First-principles data

crystal, symmetry, case, method, remark, result, expt.
LaBiAl2O6, P4/nbm, -, GGA-PBE, -, density 7.463 g/cm³; mean distance to the nearest neighbour 2.033 Å; lattice constant a 5.376 Å; lattice constant c 7.666 Å, -
TaSnS4, -, "2D sheet, +1.2% biaxial strain in its plane", DFT-LDA, -, "density of states within about 0.2 eV of the Fermi level 0.421 states/eV per atom; mean in-plane stress, positive in tension 0.969 N/m", -
KSbF6, P4_2/mcm, at 10 GPa, WC, -, hole mass (harmonic mean over directions) 4.375 m_e, -
Pb2TiSnO6, P4/mmm, -, r²SCAN, -, hole mass (harmonic mean over directions) 0.515 m_e, -
ErFe2Si3, I4/mmm, -, GGA-PBE, -, energy of formation -0.48 eV per atom, -
SnWO5, Pmma, "-2.4% biaxial strain in the (001) plane, other dimensions held", rev-vdW-DF2, -, calculated band gap 0.00 eV, -
InGa2Sb3, Imm2, -, PET-MAD-S 1.6 (machine-learned potential), without LO-TO splitting, top optical phonon 213 cm⁻¹, -
ordered Sc0.8Al0.1In0.1N, P2/m, +3% biaxial strain in the (001) plane, HSE, "doubtful: the step to a band edge, which was taken from another method's bands, may not hold here", calculated band gap 1.24 eV, -
ThCr2Si2-type LaPd2As2, -, -, GGA-PBE, without LO-TO splitting, top optical phonon 227 cm⁻¹, -
NaAgO2, C2/m, +3% shear strain between [010] and [100], GGA-PBEsol, -, lowest optical phonon at the zone centre (negative if imaginary) 131.3 cm⁻¹, -
PtPd2NiSi2, P-4m2, +1.5% biaxial strain in the (100) plane, PET-OMat-S (machine-learned potential), -, "energy relative to the unstrained cell 3.743 meV/atom; mean in-plane stress, positive in tension 2.578 GPa", -
NaAlSi, P4/nmm, -1% biaxial strain in the (110) plane, PET-OMat-S (machine-learned potential), -, lowest optical phonon at the zone centre (negative if imaginary) 113.3 cm⁻¹, -
HfCrSb2, P-3m1, -, SevenNet-l3i5 (machine-learned potential), not the ground state; without LO-TO splitting, top optical phonon 190 cm⁻¹, -
Ni4PtGe3, Pm, on the lattice of Ni4SiGe3, GGA-PBE, -, density of states within about 0.2 eV of the Fermi level 0.570 states/eV per atom, -
TiRu3O8, Immm, "+1.6% biaxial strain in the (001) plane, other dimensions held", GGA-PBE, -, "density of states within about 0.4 eV of the Fermi level 0.676 states/eV per atom; energy relative to the unstrained cell 9.206 meV/atom; mean in-plane stress, positive in tension 8.644 GPa", -
InAlSb2, P3m1, -, HSE, -, calculated band gap 0.75 eV, -
InGa5P3As3, Pm, -1.5% uniaxial strain along [100], GFN1-xTB (tight binding), -, "energy relative to the unstrained cell 1.326 meV/atom; uniaxial stress, positive in tension -1.249 GPa", -
SrSc2PbO6, P4/mmm, at 3 GPa, GGA-PBE, -, density of states within about 0.2 eV of the Fermi level 0.978 states/eV per atom, -
Y2Si2O7, Fd-3m, at 6 GPa, HSE06@PBE, -, calculated smallest direct gap 7.161 eV, -
ordered Zr0.25Hf0.75O2, C222, on the lattice of ZrTi3O8, GGA-PBE, -, calculated band gap 4.38 eV, -
Zr5CN4, R-3m, at 4 GPa, GGA-PBEsol, -, change in volume -1.474 %, -
Zr2TiSnTe8, P2/m, -, PBE+D3(BJ), -, volume 28.7 Å³ per atom, -
Sc4YInN6, C2/m, -, DFT-LDA, doubtful: it includes the strain energy of another functional's geometry, energy of formation -1.92 eV per atom, -
TlInS2-II, R-3m, +6.75% shear strain between [0001] and [11-20], DFT-LDA, -, lowest optical phonon at the zone centre (negative if imaginary) 27.41 cm⁻¹, -
BaFe2V2O9, Cmc2_1, -, PBE+U, -, largest spin moment on one atom 4.190 μB, -
Rb2TlVF6, P-1, -, r²SCAN, -, net moment 0.20 μB per atom, -
fluorite HfO2, -, -, GGA-PBEsol, -, energy of formation -3.58 eV per atom, "HfO2 (phase not stated): formation enthalpy = -1094 kJ/mol, or -3.78 eV/atom"
Hf2ZrS6, -, "2D sheet, +1% biaxial strain in its plane", GGA-PBE, doubtful, mean electron mass 0.48 electron masses, -
B11 TiAg, -, -0.75% uniaxial strain along [100], EAM (force field), -, lowest optical phonon at the zone centre (negative if imaginary) 83.32 cm⁻¹, -
ordered Ga0.5Al0.5N, R3m, +3% biaxial strain in the (11-20) plane, r²SCAN, -, volume 11.4 Å³ per atom, -
TiMo5, P4/mmm, -2% uniaxial strain along [100], GGA-PBEsol, -, calculated band gap 0.00 eV, -
BaSrZrSnO6, F-43m, -, GGA-PBEsol, -, volume 14.0 Å³ per atom, -